W2Co3Al (space group Cmmm), -2.4% biaxial strain in the (001) plane by EAM (force field) (remark: doubtful: it relaxed to a cell whose proportions differ from the given one's by over 8%) -> energy relative to the unstrained cell 7.834 meV/atom, mean in-plane stress, positive in tension -3.785 GPa
HfSnO4 (space group Cmmm), -0.5% biaxial strain in the (001) plane by DFT-r2SCAN -> energy relative to the unstrained cell 0.831 meV/atom, mean in-plane stress, positive in tension -1.865 GPa
wurtzite BeS, +1.5% equibiaxial strain in (11-20), other strain components zero by DFT-r2SCAN -> energy relative to the unstrained cell 4.673 meV/atom, mean in-plane stress, positive in tension 3.487 GPa
zincblende CdS, uniaxial [111] strain of +2.4% by PET-OMat-S (machine-learned potential) -> energy relative to the unstrained cell 3.211 meV/atom, uniaxial stress, positive in tension 1.641 GPa
Al2Se3 (space group Cc), +2% biaxial strain in the (001) plane, other dimensions held by PET-MAD-S 1.6 (machine-learned potential) -> energy relative to the unstrained cell 4.214 meV/atom, mean in-plane stress, positive in tension 1.256 GPa
AgBC4N4 (space group P-43m), +0.75% uniaxial strain along [111] by DFT-PBEsol -> energy relative to the unstrained cell 0.065 meV/atom, uniaxial stress, positive in tension 0.151 GPa
CaSrO2 (space group R-3m, rhombohedral), under biaxial strain of -3% in the (11-20) plane by DFT-r2SCAN -> energy relative to the unstrained cell 20.39 meV/atom, mean in-plane stress, positive in tension -7.056 GPa
NiAs-type ScTe, uniaxial [11-20] strain of +3% by PET-MAD-S 1.6 (machine-learned potential) -> energy relative to the unstrained cell 4.055 meV/atom, uniaxial stress, positive in tension 1.620 GPa
BeO2 (space group Pa-3, cubic), +2% equibiaxial strain in (001), other strain components zero by r2SCAN+D3(BJ)-ATM -> energy relative to the unstrained cell 7.702 meV/atom, mean in-plane stress, positive in tension 8.991 GPa
hexagonal Ga2S3 (space group P61), +2% biaxial strain in the (0001) plane, other dimensions held by DFT-r2SCAN -> energy relative to the unstrained cell 4.060 meV/atom, mean in-plane stress, positive in tension 1.385 GPa
Ta2ScLaO8 (space group C2, monoclinic), -3% equibiaxial strain in (100), other strain components zero by DFT-PBEsol -> energy relative to the unstrained cell 28.11 meV/atom, mean in-plane stress, positive in tension -13.12 GPa
Zn2SSe (space group P3m1, trigonal), under biaxial strain of +0.5% in the (0001) plane by PET-OMAD-S (machine-learned potential) -> energy relative to the unstrained cell 0.456 meV/atom, mean in-plane stress, positive in tension 0.703 GPa
CuAcOTe (space group P4/nmm, tetragonal), under biaxial strain of +2% in the (001) plane by DFT-r2SCAN -> energy relative to the unstrained cell 6.285 meV/atom, mean in-plane stress, positive in tension 2.261 GPa
Ru3TaGe2 (space group P4/mmm, tetragonal), +1.6% strain along [001], no Poisson relaxation by DFT-PBEsol (remark: doubtful) -> energy relative to the unstrained cell 4.188 meV/atom
CoVGe (space group P63/mmc, hexagonal), under biaxial strain of -0.8% in the (0001) plane by DFT-HSE06 -> energy relative to the unstrained cell 2.182 meV/atom, mean in-plane stress, positive in tension -3.649 GPa
GaIn4PAs4 (space group R3m, rhombohedral), under biaxial strain of +4.5% in the (0001) plane by PET-OMat-S (machine-learned potential) -> energy relative to the unstrained cell 35.65 meV/atom, mean in-plane stress, positive in tension 4.222 GPa